Computed values

PBE+D3(BJ) gives a sheet of ZrTiSe2Te2 in Pm (2 layers) a cleaving energy of 0.6 J/m^2.

PBE+D3(BJ) gives a sheet of beta-GaSe in P63/mmc (3 layers) a cleaving energy of 0.3 J/m^2.

PBE+D3(BJ) predicts that a sheet of 1T-HfSe2 in P-3m1 (2 layers) has a cleaving energy of 0.5 J/m^2.

PBE+D3(BJ) predicts that a freestanding sheet of ZrSeTe in P3m1, trigonal (1L) has a cleaving energy of 0.5 J/m^2.